Calculations on TiO₂ in P4₂/mnm, No. 136 (rutile type, tensile loading in the [100] direction, transverse and shear stresses relaxed) with r2SCAN meta-GGA (remark: this method missed its lab check; in r2SCAN an instability sets in before the peak) yield an ideal tensile strength (ITS, first local maximum in true stress) of 33.2 GPa and a σ_ideal/E of 0.217.
With PW6B95-D3(BJ)//ωB97X-D3(BJ), we obtain for the gas-phase ligand exchange SiH2I2 + In(CH3)3 → SiHI2CH3 + InH(CH3)2 (remark: not checked against measurements) a ΔH_rxn at 298 K of -35.7 kJ mol⁻¹.
With r2SCAN+rVV10, we obtain for initially bare Si₀.₅Ge₀.₅(100)-p(2×2) with buckled dimers after adsorption of 19.6 O per nm² (1.23 nm² surface cell) (remark: a rebuilt layer, which a real surface needn't reach; from a provisional projection; one random arrangement of the alloy) an average back-bond ICOHP to Ge before surface modification (bonds that stay intact, surface Ge that receives 1 added O) of -4.64 eV and an avg. ICOHP (Ge–Ge back bonds, intact), after modification, surface Ge bound to 1 added O of -5.07 eV.
With r2SCAN meta-GGA, we obtain for an O atom (neighbours Ga at 1.88 Å (which has 4 O), Ga at 1.92 Å (4 O), In at 2.21 Å (5 O), In at 2.38 Å (5 O); 2.46 Å from the defect) at an O vacancy holding one H (charge +1; as H on metal; the missing O was bonded to 1 In, 2 Ga and 1 Zn; nearest metals Ga at 1.9 Å, In at 2.4 Å, Zn at 2.5 Å, Ga at 2.6 Å and Ga at 3.5 Å) in amorphous In-Ga-Zn-O (In:Ga:Zn = 3:2:1) (remark: not checked against measurements; a learned potential made the glass; without the cell's charged background, about 0.2 eV higher per unit of positive charge; with the core hole its sign may differ) an initial-state chemical shift of the O 1s binding energy from its mean in the defect-free film of 1.28 eV and an O 1s binding energy shift in the initial-state approximation, relative to the same atom without the defect of 0.67 eV.
With r2SCAN+rVV10, we obtain for polar orthorhombic (Pca21) ZrO2 ((011) film at +1% biaxial strain, uniform polarization reversal with oxygen crossing the cation planes, through Pbcm) (remark: this method missed its lab check; real films switch at far lower fields) a forward-switching intrinsic Ec, from the steepest gradient of the energy–polarization path of 13.6 MV/cm and a backward-switching intrinsic Ec, from the steepest gradient of the energy–polarization path of 13.6 MV/cm.
Calculations on (V_O + H) near the interface of amorphous SiO₂ with overlying orthorhombic Hf₀.₅Zr₀.₅O₂(100) (5.9 Å beyond interface 1, inside orthorhombic Hf₀.₅Zr₀.₅O₂) with HSE06 hybrid DFT (remark: one site in one model; the passivant doesn't stay bonded at the defect; a nearby site is lower; a lower state of another sort isn't counted; its depth differs with its charge; not checked against measurements) yield a binding energy (positive if bound) relative to interstitial H 6.2 Å into the orthorhombic Hf0.5Zr0.5O2 (Fermi level at the VBM of orthorhombic Hf0.5Zr0.5O2) of -0.18 eV.
Calculations on the H₂O + Si(OH)₃(PH₂) reaction yielding Si(OH)₄ + PH₃ in water (1 M undissociated species in pure water, implicit solvent only) with r2SCAN-D4/SMD//B3LYP-D4 (remark: checked against only a few measurements) yield a free-energy change ΔG from reactants to products at 25 °C of -94.1 kJ mol⁻¹.
Calculations on the band of the Mo-N stretch of N bonded to C and Mo (mixed with the C-N stretch of N bonded to C and Mo; bend of NH bonded to Mo and Si; one mode per cell) at the reacting site after the step N-H* + Mo(NtBu)2(NMe2)2 → N-Mo(NtBu)2(NMe2)* + HNMe2 on β-Si₃N₄(0001) (NH₂: 6.0 nm⁻², NH: 6.0 nm⁻²) (cell area 1.5 nm²) with DFT (PBEsol) (remark: such values missed their lab check in r2SCAN+rVV10; the product may have lower forms) yield a band position (harmonic approximation) of 1088 cm⁻¹.
With PBEsol on r2SCAN+rVV10 geometries, we obtain for a short-circuited CoSi₂(001)/Hf₀.₅Zr₀.₅O₂(001)/CoSi₂(001) capacitor with a ferroelectric Pca2_1 film and Si-terminated electrodes (8 cation planes thick, ordered alloy, fluorite-type CoSi2 strained to fit the film, abrupt single-domain model, polarization counted from cubic fluorite, with 1/2 O added and 1/2 H added for each outermost cation at its top interface, polarized toward the top interface) (remark: not checked against measurements; the electrode is strained by up to 5.1%; an electrode reconstructed; includes any change in the interface's reconstruction) an interfacial OH formation energy relative to the stoichiometric interface, with O₂ and H₂ at 0 K and no corrections of -3.86 eV per OH added.
Calculations on interstitial S (Sᵢ) in α-quartz GeO₂ (at the global minimum of its migration energy profile) with HSE06 hybrid DFT (remark: a rival form or path lies close; not checked against measurements) yield a lowest of the three principal elastic dipole components, charge +2, Fermi level pinned to the VBM (positive = lattice dilation) of -0.4 eV, an intermediate principal value of the elastic dipole tensor (positive = expansive) for charge state +2, Fermi level at the VBM of 2.9 eV and a maximum eigenvalue of the elastic dipole tensor Pij for q = +2 and EF = E_VBM (positive = expansive) of 11.2 eV.
With r2SCAN meta-GGA, we obtain for a Ga atom (bonded to 4 O; 3.93 Å from the defect) at interstitial H (charge -1; as a hydroxyl; nearest metals Zn at 2.3 Å, Ga at 2.4 Å, Ga at 2.5 Å, Zn at 2.6 Å and Ga at 3.3 Å) in amorphous Ga-Zn oxide (Ga:Zn = 2:1) (remark: not checked against measurements; a learned potential made the glass; it may ionize in a larger cell; metals trap two of the electrons; without the cell's charged background, about 0.2 eV higher per unit of positive charge; with the core hole its sign may differ) an initial-state chemical shift of the Ga 1s binding energy from its mean in the defect-free film of -0.15 eV and a Ga 1s binding energy shift in the initial-state approximation, relative to the same atom without the defect of -0.41 eV.
With ωB97M-V//ωB97X-D3(BJ), we obtain for gaseous Ti(OMe)4(NHMe2) (name: (dimethylamine)tetramethoxotitanium) (remark: not checked against measurements) an IE_v of 9.20 eV, an EA_ad of 0.51 eV and an E(neutral) − E(anion) at the anion's equilibrium geometry of 1.18 eV.
With r2SCAN meta-GGA, we obtain for an In atom (with a share of the trapped electrons; neighbours O at 2.05, 2.06 and 2.43 Å; nearest metal In at 2.91 Å; 2.26 Å from the defect) at an O vacancy (charge 0; the missing O was bonded to 3 In; nearest metals In at 2.3 Å, In at 2.3 Å, In at 2.4 Å, In at 2.8 Å and In at 3.2 Å) in amorphous In-Zn oxide (In:Zn = 5:1) (remark: such values missed their lab check, which had only other elements; a learned potential made the glass) a C_Q (e²qQ/h) of ¹¹⁵In of 452 MHz and an asymmetry parameter η of the electric field gradient tensor of 0.18.
Calculations on a complex of an O vacancy and Al-site Ge (V_{O}–Ge_{Al}) in alpha-Al₂O₃ in R-3c, No. 167 (overall spin moment 1 μB when the defect charge is -2, 0 μB when it is -3) with HISS (remark: the same atoms are lower as another defect; a lower electronic state was found; such values missed their lab check) yield a vertical optical emission energy, conduction band to defect, charge -2 before capture of 0.23 eV, a vertical optical ionization energy, electron to the conduction band, initial charge state -3 of 3.08 eV, a photon energy of vertical emission on hole capture at charge -3, if radiative of 6.36 eV and a vertical photoionization energy for hole emission from charge state -2 of 9.22 eV.
Calculations on Si-site Cu (Cu_{Si}) in beta-SiC (3C polytype, charge -2, spin 1/2, about C1 symmetry, nucleus: Cu with 4 C at 2.01 to 2.04 Å, part of the defect and with the most spin) with DD-PBE0 on HSE06 geometries yield an integrated spin magnetization in the atom's Voronoi volume of 0.403 electrons.
With LAK on r2SCAN+rVV10 geometries, we obtain for 2H-WSe₂:C (P63/mmc, [C] = 6.7×10²⁰ cm⁻³, 2.08% of Se sites) (neutral dopants periodically arranged in the layered bulk, cell fixed to the undoped r2SCAN+rVV10 one, spin-orbit interaction omitted) (remark: not checked against measurements) an undoped-host energy of the conduction valley 0.25 of the way from K toward H, measured from the CBM of 0.263 eV, a doping-induced change in the separation from the CB minimum of the conduction valley at 0.25 of the way from K to H of -0.100 eV and a depth of the valence valley at K below the valence band edge in the undoped host of 0.222 eV.
With r2SCAN+rVV10//rev-vdW-DF2, we obtain for the reaction ZrCp2Cl2* + SiCl3* → ZrCp2Cl* + SiCl4* on Si-terminated ZrSi2(021) (axes c < a < b) (remark: this method puts whole depositions too far uphill) a reaction energy with each species adsorbed separately of 1.34 eV.
Calculations on the reaction BCl3 → BCl2* + Cl* (dissociative adsorption) on pristine Al(111) surface (1.10 nm² surface cell) with r2SCAN+rVV10 (remark: this method missed its lab check on barriers) yield an activation barrier relative to the adsorbed state of 0.06 eV, an ETS relative to separated reactants of -0.45 eV, a reverse activation barrier Ea(rev) of 0.13 eV and an overall activation energy, largest rise from any state to a later one of 0.06 eV.
With r2SCAN+rVV10, we obtain for the reaction O-H* + Y(EtCp)3 → O-Y(EtCp)2* + EtCpH (first ligand exchange) on hydroxylated bixbyite Y₂O₃(111) (3.1 bridging OH nm⁻²) (1.94 nm² surface cell) a ΔE_ZPE of the TS with respect to the separated reactants of -0.15 eV and a zero-point energy correction to the reaction energy from the separated reactants to the separated products of -0.01 eV.
With HSE06 hybrid DFT, we obtain for V_O + 2 H near the a-HfO₂/a-Al₂O₃ interface (0.1 Å into the a-Al₂O₃ from interface 1) (remark: one site in one model; shallow levels aren't counted; the passivant doesn't stay bonded at the defect; the defect moves or rebonds away from this site; a nearby site is lower; a lower state of another sort isn't counted; its depth differs with its charge) a stable charge state at the VBM of amorphous HfO₂ of 4 e and a thermodynamically stable charge state for EF at the a-HfO₂ CBM of 0.00 e.
Calculations on a capacitor at V = 0 (film: wurtzite Al₀.₈₆B₀.₁₄N (0001), both electrodes: VN (111) with V termination) (t = 8 cation layers, cation-ordered alloy (minority species in zigzag chains), VN (B1) strained to lattice-match the film, monodomain state) with r2SCAN+rVV10 (remark: not checked against measurements; an interface reacted; sensitive to spin) yield an electric field across the film thickness (negative when opposing the polarisation) of 1.6 MV/cm.
Calculations on the entrance-channel complex of the protolysis AlF₃(g) + (CH₃)₃CNH₂(g) → Al((CH₃)₃CNH)F₂(g) + HF(g) (2S+1 = 1) with PBE0-D3(BJ)//ωB97X-D3(BJ) (remark: not checked against measurements) yield a H(298 K) − ΣH(free reactants, 298 K) of -188.4 kJ mol⁻¹.
With RPBE ΔSCF on r2SCAN+rVV10 geometries, we obtain for a surface W atom (bonded to H and 10 W, and to C and Pt of the adsorbate; 0.1 Å above the adsorbate-free surface's top heavy atom) beside intact adsorbed Pt(MeCp)Me3 on adsorbate-free W(110) (coverage = 0.88/nm2) (remark: its lab check passed, but had no case like this; partly dissociated, with a bond stretched by over 18%; at best metastable, as a reacted form is lower) an EB(W 4f7/2) (EF = 0, calibrated to one experimental line) of 31.41 eV and a W 4f7/2 chemical shift referenced to the substrate's own W 4f7/2 line of 0.02 eV.
Calculations on an O atom (bonded to 1 Ga and 3 Zn at 1.88 to 2.10 Å) (the lower in coupling of 2 such) in amorphous In-Ga-Zn-O (In:Ga:Zn = 1:3:6) (non-defective cell, melt-quench realization 8) with HSE06 on r2SCAN geometries (remark: such values missed their lab check; a learned potential made the glass) yield a ¹⁷O C_Q of -2.00 MHz.